DFT results

Within r2SCAN-D4//ωB97X-D3(BJ), the gas-phase ion-pair formation e⁻ + c-C4H6F2 → C4H5F2⁺ (SMILES FC1(F)[CH]CC1) (rearranged) + H⁻ + e⁻ (parent molecule: 1,1-difluorocyclobutane) (remark: not checked against measurements) is found to have a thermochemical threshold at 0 K of 10.44 eV.

Interstitial O in monoclinic HfO2 (P21/c) (net spin 1 μB at charge -1 and 0 μB at charge -2) was studied in DFT-r2SCAN (remark: one charge is never the lowest (negative U); such values missed their lab check), where its effective phonon frequency ħΩ for charge state -1 in the -1/-2 configuration coordinate diagram equals 24 meV, its Franck–Condon shift dFC in charge state -2, from the geometry of charge state -1 equals 1.74 eV, its Huang–Rhys factor on the q = -2 potential energy surface, starting from the q = -1 structure equals 58, its effective phonon frequency ħΩ for charge state -2 in the -1/-2 configuration coordinate diagram equals 27 meV and its emission bandwidth at 0 K for electron capture by a center of charge -1 equals 0.60 eV.

Within transition-state theory on PBE0-D3(BJ), the gas-phase reaction Ge(NiPr2)4 → Ge(NHiPr)(NiPr2)3 + propene (remark: not checked against measurements) is found to have a lg(k∞/s⁻¹) at T = 200 °C of -15.9, a lg(k∞/s⁻¹) at T = 300 °C of -10.9 and a lg(k∞/s⁻¹) at T = 400 °C of -7.3.

CH3O adlayer on Si-terminated NiSi2(111) (cell cross-section 1.15 nm^2) was studied in RPBE//rev-vdW-DF2 (remark: not checked against measurements), where its adlayer energy of formation normalized per adsorbate, 0.9 adsorbates per nm², reference gases CH4, H2O and H2 equals 0.43 eV, its adlayer energy of formation normalized per adsorbate, 2.6 adsorbates per nm², reference gases CH4, H2O and H2 equals 0.45 eV, its adlayer energy of formation normalized per adsorbate, 4.3 adsorbates per nm², reference gases CH4, H2O and H2 equals 0.54 eV, its adlayer energy of formation normalized per adsorbate, 6.1 adsorbates per nm², reference gases CH4, H2O and H2 equals 0.63 eV, its adlayer energy of formation normalized per adsorbate, 6.9 adsorbates per nm², reference gases CH4, H2O and H2 equals 0.71 eV and its adlayer energy of formation normalized per adsorbate, 7.8 adsorbates per nm², reference gases CH4, H2O and H2 equals 0.77 eV.

Within DD-r2SCAN, a W-for-Ga substitution (W(Ga)) in InGaZnO4 (P2/m) (ordered cations, ground-state configuration in each charge state) (remark: the supercell may bias an open shell's anisotropy; not checked against measurements) is found to have a rate of change of the formation energy with equibiaxial tensile strain in (001), charge +2, Fermi level at the top of the valence band of 72 meV/% and a slope of defect formation energy vs. tensile strain, uniaxial stress along [100], charge +2, Fermi level at the valence band edge of 15 meV/%.

Within DFT-r2SCAN, P bound to the Sc vacancy in Al3Sc (Pm-3m) (P coordination: 8 Al + 1 Sc) (remark: not checked against measurements) is found to have a vacancy trapping energy of interstitial phosphorus neglecting zero-point energy (positive when trapping is favorable) of 1.34 eV and a vacancy trapping energy of interstitial phosphorus with zero-point correction (positive when trapping is favorable) of 1.35 eV.

Within ωB97M-V//ωB97X-D3(BJ), the gas-phase dissociative electron attachment e⁻ + AlMe2(OAc) → AlMe(OAc)⁻ + CH3 (remark: not checked against measurements) is found to have a thermochemical threshold at 0 K of 2.85 eV.

TaCl5 adsorbed on a-SiO2 (4.1 OH/nm²) (simulation cell cross-section 1.45 nm²) was studied in transition-state theory on r2SCAN+rVV10 (remark: not checked against measurements; one patch of a glass that a learned potential made; the slab has a lower form), where its Arrhenius E_des for intact molecular desorption at 250 °C equals 1.13 eV, its log10 of the prefactor of molecular desorption in s⁻¹ at 250 °C equals 17.7, its log10 of the rate constant for non-dissociative desorption in s⁻¹ at 150 °C equals 4.2, its log10 of the rate constant for non-dissociative desorption in s⁻¹ at 250 °C equals 6.8, its log10 of the rate constant for non-dissociative desorption in s⁻¹ at 350 °C equals 8.5 and its log10 of the rate constant for non-dissociative desorption in s⁻¹ at 450 °C equals 9.7.

Within DFT-PBEsol, Sb 6-atom cluster on the bare (001) face of tetragonal W2N (β-Mo2N-type) (lowest-energy structure lying parallel to the surface) (remark: the surface is metastable, as it has a lower form) is found to have a shortest Sb-Sb distance in the cluster of 2.80 angstrom, a shortest bond length to surface W of 2.81 angstrom, a sum of the Bader charges of the cluster atoms of -1.06 e, a Hirshfeld net spin population N↑ − N↓ of the cluster of 0.0 μB and a cluster–support adhesion energy, E_adh (gas-phase cluster fixed in the adsorbed geometry as reference, positive for binding) of 22.02 eV.

Within HSE06-D3(BJ)//r2SCAN+rVV10, the etch step *Ga + *NH + HCl(g) + H2O(g) → *Ga-Cl + *NH-H + H2O(g) (HCl splitting its H-Cl bond over Ga and NH, with H2O as the proton's relay) on (10-10) surface of GaN with one OH bonded to each outermost gallium atom and one H to each outermost nitrogen atom (supercell cross-section 0.99 nm²) (remark: not checked against measurements) is found to have a total adsorption energy of the two co-adsorbed reactants (negative for exothermic adsorption) of -1.02 eV, an overall reaction energy (isolated reactants to isolated products) of 0.88 eV, an energy of reaction from infinitely separated reactants to surface-bound products prior to desorption of 0.42 eV and a desorption energy of the gas-phase product of 0.45 eV.

the entrance-channel complex of the gas-phase RhCl(CO)2 + SiH(CH3)3 → RhH(CO)2 + SiCl(CH3)3 exchange reaction (singlet spin state) was studied in ωB97X-D3(BJ), where its Si–Cl distance (bond formed in the reaction) equals 3.38 angstrom and its Mayer bond order for the silicon–chlorine bond established in the course of the reaction equals 0.04.

monoclinic (P21/c) HfO2 with Ba on 3.12% of the cation sites and compensating vacancies on 1.56% of the O sites (clamped to the polar phase's (111) plane at +2% biaxial strain, in its own lowest orientation, one quasi-random Hf31BaO63 cell) was studied in DFT-PBEsol (remark: not checked against measurements), where its tr(ε^S)/3 (static, relative) equals 19.4, its out-of-plane static permittivity at fixed strain, long axis about 55° and twofold axis about 55° from the film normal, with the normal inside the obtuse monoclinic angle equals 20.6, its mean high-frequency relative permittivity equals 5.09, its smallest principal static relative permittivity, strain-clamped equals 16.1, its intermediate principal clamped static permittivity ε^S equals 20.9 and its ε_max^S (static, largest principal value) equals 21.3.

Within DFT-r2SCAN, a Zn atom (neighbours O at 1.84, 1.91 and 1.95 Å; nearest metal Zn at 2.90 Å; 2.45 Å from the defect) at an O vacancy (charge +2; the missing O was bonded to 1 In, 1 Ga and 1 Zn; nearest metals Ga at 2.3 Å, Zn at 2.4 Å, In at 2.5 Å, Ga at 2.7 Å and Zn at 3.2 Å) in amorphous mixed oxide of indium, gallium and zinc in the atomic proportions 1:3:6 (remark: not checked against measurements; a learned potential made the glass; without the cell's charged background, about 0.2 eV higher per unit of positive charge; with the core hole its sign may differ) is found to have an initial-state Zn 1s core-level shift (CLS) from the mean Zn binding energy in the defect-free film of 0.81 eV and an initial-state Zn 1s core-level shift (CLS) from the same atom's binding energy in the pristine structure of 0.72 eV.

The reaction H* + H* → H2(g) (recombinative desorption) at neighbouring atoms of two dimers in one row (Si-H and Si-H) on H-covered Si0.25Ge0.75(001)-2×1 (2.51 nm² cell) was studied in transition-state theory on rev-vdW-DF2//r2SCAN+rVV10 (remark: r2SCAN+rVV10 missed its lab check on barriers; one random arrangement of the alloy), where its log k (base 10, s⁻¹), 300 °C equals -4.0, its log k (base 10, s⁻¹), 400 °C equals -1.3 and its log k (base 10, s⁻¹), 500 °C equals 0.7.

The reaction Ge (adatom) + Al (top layer) → Ge (top layer) + Al (adatom) (an adatom's exchange into the top layer) on clean AlN(10-10) (1.23 nm² cell) was studied in r2SCAN+rVV10 (remark: not checked against measurements), where its E_act equals 2.47 eV and its reverse reaction barrier equals 1.16 eV.

Within CCSD(T)//ωB97X-D3(BJ), the gas-phase dissociative ionization e⁻ + GeH(OMe) → GeH⁺ + OCH3 + 2 e⁻ (remark: not checked against measurements) is found to have a thermochemical threshold at 0 K of 11.60 eV.

Within HSE06 on r2SCAN geometries, the 48 In atoms in indium zinc oxide (amorphous, 2 In per 1 Zn) (undefected host, quenched structure no. 2) (remark: such values missed their lab check, which had only other elements; a learned potential made the glass) is found to have an average magnitude of the ¹¹⁵In quadrupole coupling constant C_Q over all In atoms of 199 MHz, a magnitude of the ¹¹⁵In quadrupole coupling constant C_Q averaged over the 20 atoms with 5 O nearest neighbors of 196 MHz and a magnitude of the ¹¹⁵In quadrupole coupling constant C_Q averaged over the 27 atoms with 6 O nearest neighbors of 201 MHz.

Within ωB97M-V/SMD//B3LYP-D4, the aqueous cleavage of the Ge-Ge bond of Ge(GeH3)(OH)2-GeH3 (a cluster model of germanium) by OH⁻ (3 further explicit waters, etchant at 1 mol/L, associative path) (remark: this method missed its lab check; the change with temperature is unreliable; ωB97M-V's barriers for Ge and SiGe are far above those from measured etch rates) is found to have a ΔG‡(80 °C, largest rise from reactants or any earlier minimum) of 86.0 kJ mol⁻¹ and a log₁₀(k_TST/s⁻¹) per bond (80 °C, [etchant] = 1 M) of 0.1.

Within harmonic transition-state theory on RPBE//rev-vdW-DF2, the reaction Ru(hfac)2(CO)* → Ru(hfac)(CO)* + hfac* on Ru(0001) (hfac: hexafluoroacetylacetonate) (remark: the saddle has no imaginary mode on a rigid slab) is found to have a log10 of the rate constant of the forward reaction in s⁻¹ at 200 °C of 2.9, a log10 of the rate constant of the forward reaction in s⁻¹ at 300 °C of 4.7, a log10 of the rate constant of the forward reaction in s⁻¹ at 400 °C of 6.0 and a lg(k_rev/s⁻¹) at 300 °C, site-normalised, unit coverages of 0.3.

the gas-phase dissociative electron attachment e⁻ + Mo(NtBu)2H2 → Mo(NtBu)2H⁻ + H was studied in B2GP-PLYP-D3(BJ)//ωB97X-D3(BJ) (remark: not checked against measurements; a ground state's spin is unsure), where its thermochemical threshold at 0 K equals 2.12 eV.

Within HSE06-D3(BJ) on r2SCAN+rVV10 geometries, 2L MoSe2 (parallel, AbA/AbA) (under a normal load of 8 GPa, stacking sequence read from the bottom, uppercase = anion) (remark: not checked against measurements; sensitive to the layer spacing, which this method didn't relax) is found to have a H − H(AbA BcB) of 442.27 meV per unit cell.

a neutral Os atom interacting with a neutral Au atom in vacuum (ΔE = E_pair − ΣE_atom, lowest electronic state identified) was studied in scalar-relativistic Hartree-Fock (remark: not checked against measurements), where its V(r = 1 Å) equals 326.4 eV and its V(r = 1.1 Å) equals 203.1 eV.

Within HISS, a C dangling bond (backed by three Si) near the interface of SiO2 on the polar faces of 4H-SiC (0.8 Å into the 4H-SiC from interface 2, the C face, (000-1), of 4H-SiC against SiO2, total charge 0, reaction: C• + H2O → C-OH + H) (remark: one path at one site in one model; not checked against measurements) is found to have a formation energy of the initial state from the neutral dangling bond and gas-phase H2O of 0.47 eV, an energy of the transition state with respect to the neutral dangling bond plus free H2O of 3.16 eV and a ΔEFS vs. DB⁰ + H2O(g) of 2.12 eV.

the aqueous cleavage of the Si-Si bond of Si(SiH3)(OH)2-SiH3 (a cluster model of silicon) by F⁻ (3 further explicit waters, etchant at 1 mol/L, associative path) was studied in ωB97M-V/SMD//B3LYP-D4 (remark: this method missed its lab check), where its electronic part (gas phase) of the Gibbs activation barrier at 25 °C equals -89.1 kJ mol⁻¹, its ΔΔG‡_solv (continuum model, 25 °C) equals 62.4 kJ mol⁻¹, its zero-point vibrational energy (ZPVE) contribution to the Gibbs energy of activation at 25 °C equals 9.7 kJ mol⁻¹, its finite-temperature enthalpy correction to the Gibbs free energy barrier (without ZPVE) at 25 °C equals -3.6 kJ mol⁻¹ and its entropy term (-TΔS) of the free energy barrier at 25 °C equals 63.0 kJ mol⁻¹.

Within PBEsol on HSE06 geometries, a Fe-for-Ti substitution (Fe(Ti)) in anatase TiO2 (charge -2, spin 2, about D2d symmetry, nucleus: Ti with 6 O at 1.83 to 2.00 Å, 3.75 Å from the atom with the most spin, mean of 4 alike) (remark: not checked against measurements) is found to have a CQ(⁴⁷Ti) of -23.5 MHz.

Within LAK on r2SCAN geometries, an In atom (neighbours O at 2.06, 2.14, 2.15, 2.16 and 2.36 Å; nearest metal Zn at 2.99 Å; 5.03 Å from the defect) at an O vacancy (charge +1; the missing O was bonded to 4 Zn; nearest metals Zn at 1.9 Å, Zn at 2.1 Å, Zn at 2.3 Å, Zn at 3.1 Å and In at 3.5 Å) in amorphous mixed oxide of indium, gallium and zinc in the atomic proportions 1:1:4 (remark: not checked against measurements; a learned potential made the glass; the isotropic part lacks core polarization; this form is never the stable one in HSE06) is found to have an isotropic hyperfine parameter a for In-115 of 44.4 MHz, a principal value of A(¹¹⁵In) with the smallest magnitude of 43.1 MHz, an A_mid(¹¹⁵In) (hyperfine principal value of intermediate magnitude) of 43.5 MHz and a ¹¹⁵In HFCC (largest-magnitude principal component) of 46.5 MHz.

the gas-phase dissociation GeH2(NCMe)⁺ → GeH(NCMe)⁺ + H (NCMe: acetonitrile) was studied in ωB97M-V//ωB97X-D3(BJ) (remark: not checked against measurements), where its D(0 K) equals 1.84 eV.

one Al atom on free-standing graphene with a single C vacancy whose 3 rim atoms are replaced by N (at the transition state for passing through) was studied in r2SCAN+rVV10, where its absolute out-of-plane displacement from the sheet mid-plane equals 0.00 angstrom, its Bader charge on the Al atom equals 2.49 e, its d_min(Al–N) equals 1.68 angstrom and its E_def of the sheet equals 1.67 eV.

substitutional N at the O site in amorphous In2O3 (mean over 5 sites with 4 In around the defect's anion, Fermi level at the conduction band minimum, against ½N2 and ½O2) was studied in DFT-HSE06 (remark: a learned potential made the glass; not checked against measurements, and a related check on crystals missed; a single hole may be bound too weakly), where its energy of formation for charge state 0 equals 4.99 eV.

A Mn-for-Ga substitution (Mn(Ga)) in monoclinic Ga2O3 (charge 0, spin 2, on the Ga site with 6 O at a mean 2.00 Å, about C1 symmetry, nucleus: Mn with 6 O at 1.92 to 2.21 Å, part of the defect and with the most spin) was studied in r2SCAN on HSE06 geometries (remark: transition-metal guests' couplings missed their lab check; the orbital term is left out, and may be large), where its isotropic hyperfine constant a of ⁵⁵Mn equals -109 MHz and its uniaxial hyperfine parameter b of manganese-55 (defined by A∥ = a + 2b) equals 30.7 MHz.

The reaction Hf(NMe2)4 → C8H23HfN4* + H* (by C-H scission; Hf(NMe2)4 = tetrakis(dimethylamido)hafnium) at a full inhibitor layer of p-toluidine (bound by toluidine → C7H8N* + ½ H2; 2.0 per nm²), less one molecule per cell, on bare W(110) (1.48 nm² cell, gas at 10 Pa) was studied in transition-state theory on rev-vdW-DF2//r2SCAN+rVV10 (remark: not checked against measurements; assumes that the H is carried off; with estimated vibrations), where its log10 of the net rate per site in s⁻¹ at 150 °C, ignoring competing reactions equals -0.7, its log10 of the net rate per site in s⁻¹ at 250 °C, ignoring competing reactions equals -1.8 and its log10 of the net rate per site in s⁻¹ at 350 °C, ignoring competing reactions equals -2.6.

Within r2SCAN+rVV10, a pristine free-standing h-BN monolayer with one N atom on its surface (remark: bonds of the sheet break open; the atom probably desorbs more easily than it passes; changing places with one of the sheet's atoms may be far easier; changing places with one of the sheet's atoms is probably far easier) is found to have a zero-point correction to the barrier to pass through the sheet from where it lands of 0.01 eV.